Computed values

Ag2HgSnS4 (I-42m) was studied in DFT-HSE06, where its hole effective mass (harmonic mean over directions) equals 0.344 m0.
KRb₃Se₂ (No. 115) was studied in TASK (remark: doubtful), where its hole effective mass (harmonic mean over directions) equals 3.295 m0.
Within MN15-L, Al₃AsGaP₂Sb (No. 25) (remark: doubtful) is found to have a hole effective mass (harmonic mean over directions) of 0.390 m0.
Within DFT-PBEsol, AuRbS₂Zn (No. 67) is found to have a hole effective mass (harmonic mean over directions) of 0.348 m0, an arithmetic mean of the Voigt and Reuss shear moduli of 8.48 GPa, a Hill-averaged Young's modulus of 22.88 GPa, a VRH Poisson's ratio of 0.349 and a longitudinal sound velocity v_l (polycrystalline) of 2.557 km/s.